r2SCAN gives AlTi4N5 [P3m1] a ΔH_f of -1.85 eV/atom.
r2SCAN predicts that YNiAl4Si2 [R-3m, no. 166] has a ΔH_f of -0.49 eV/atom.
r2SCAN predicts that Hf3N4H [P4mm, no. 99] has a ΔH_f of -1.50 eV/atom.
HSE06 predicts that SrTi3O7 [P21/m] has a ΔH_f of -3.24 eV/atom.
r2SCAN predicts that Cu3Mg4Hg4Ga3Te14 [C222, no. 21] has a ΔH_f of -0.48 eV/atom.
HSE06+D3 predicts that TaW2ReS8 [Amm2, no. 38] has a ΔH_f of -0.93 eV/atom.
r2SCAN predicts that ordered In0.5Al0.5N [Pna2_1, no. 33] has a ΔH_f of -0.85 eV/atom.
r²SCAN+rVV10 gives V3SbO10 [P4/n, no. 85] a ΔH_f of -2.20 eV/atom.
r²SCAN+rVV10 gives K2CdSiO4 [Pca2_1, no. 29] a ΔH_f of -2.25 eV/atom.
rev-vdW-DF2 gives Rb4Sr3Bi(CO3)4SF3 [Pmm2, no. 25] a ΔH_f of -2.23 eV/atom.
r2SCAN predicts that germanium phosphide [R3m, no. 160] has a ΔH_f of -0.02 eV/atom. Experiment gives GeP (C2/m) a formation enthalpy of -21 kJ/mol (298.15 K).
r2SCAN predicts that Sc2VC2N [P63/mmc] has a ΔH_f of -1.13 eV/atom.
r2SCAN predicts that Co4Ga2O9 [P-3c1, no. 165] has a ΔH_f of -1.53 eV/atom.
r²SCAN+rVV10 gives AcAs [Fm-3m, no. 225] a ΔH_f of -1.78 eV/atom.
r2SCAN predicts that La8Pt3Te5 [R-3m, no. 166] has a ΔH_f of -1.58 eV/atom.
r2SCAN predicts that Si5Se6 [F-43m, no. 216] has a ΔH_f of -0.37 eV/atom.
r²SCANh predicts that Lu2WO6 [P2/c, no. 13] has a ΔH_f of -3.28 eV/atom.
r2SCAN predicts that GaAlB2As4 [I-4, no. 82] has a ΔH_f of -0.20 eV/atom.
r2SCAN gives ZnHfN2 [Pna2_1, no. 33] a ΔH_f of -1.12 eV/atom.
r2SCAN predicts that SrCaSn2O6 [R-3] has a ΔH_f of -2.44 eV/atom.
r²SCAN+U gives NiPtRh2O6 [R3, no. 146] a ΔH_f of -0.94 eV/atom.
r2SCAN gives CaAu2Si2 [I4/mmm, no. 139] a ΔH_f of -0.51 eV/atom.
r2SCAN predicts that TiBeSi [Imma, no. 74] has a ΔH_f of -0.52 eV/atom.
HSE06 gives ordered Ge0.5Si0.5O2 [I-4, no. 82] a ΔH_f of -2.30 eV/atom.
r2SCAN predicts that BaCa2LaIr [P4/mmm, no. 123] has a ΔH_f of -0.33 eV/atom.
r²SCAN+rVV10 predicts that Hf4S7Cl [P3m1, no. 156] has a ΔH_f of -1.81 eV/atom.
r2SCAN predicts that Rb3Ca2VMo2O12 [C2/c] has a ΔH_f of -2.60 eV/atom.
r²SCAN+rVV10 predicts that Ba5Bi6 [Fdd2, no. 43] has a ΔH_f of -0.96 eV/atom.
r²SCAN+rVV10 predicts that LaBeB3O7 [Pc] has a ΔH_f of -3.06 eV/atom.
r²SCAN+rVV10 predicts that Cu3Sn2Sb [P6_3/mmc, no. 194] has a ΔH_f of 0.00 eV/atom.
r²SCAN+rVV10 gives ordered InAs0.25P0.75 [Amm2, no. 38] a ΔH_f of -0.35 eV/atom.
r2SCAN predicts that TiRu3O8 [P2_1/c, no. 14] has a ΔH_f of -1.69 eV/atom.